According to optB88-vdW//rev-vdW-DF2, CoH(PF$_3$)$_4$ on Co/Si-terminated CoSi(100) with 2.6 preadsorbed N(CH$_3$)$_2$ per nm² (1.56 nm² cell) (remark: the same calculation in rev-vdW-DF2 missed its lab check on clean surfaces; it may split as it lands) has an adsorption energy E$_{ads}$ (negative = bound) of -0.76 eV and a shift in adsorption energy vs. the clean surface (positive if weaker) of 0.19 eV.
According to rev-vdW-DF2, the reaction Rh(CH2CHCH2)3* + O* → Rh(CH2CHCH2)2(CH2CHCH)* + OH* on Rh(111) (remark: this method missed its lab check; a lower path, on which other bonds change too, may exist; the barrier may be far too high, as the path may not begin at the reactant's lowest pose) has an E$_a$ relative to separately adsorbed reactants of 1.30 eV.
According to rev-vdW-DF2, HCOO adsorbed on Ru(10$\bar{1}$5) precovered with 1.2 dmbd per nm² (1.69 nm² cell, dmbd: 2,3-dimethylbutadiene) (remark: this method missed its lab check on clean surfaces; the clean surface's cell may differ in width) has a shift in adsorption energy vs. the clean surface (positive if weaker) of -0.03 eV.
According to rev-vdW-DF2, the band of the Si-N stretch of NH2 bonded to Si (2 modes per cell) at the reacting site after the step N-H* + SiPh(OMe)3 → N-SiPh(OMe)2* + MeOH on NH$_2$/NH-terminated β-Si$_3$N$_4$(0001) (6.0 NH$_2$ nm⁻², 6.0 NH nm⁻²) (1.5 nm² cell) (remark: the product may have lower forms) has a mean bond distance of the stretching bonds of 1.739 Å.